crystal; space group; functional; bulk modulus K [GPa]
Hf2FeZn; P4/mmm; PET-OMat-S (machine-learned potential); 120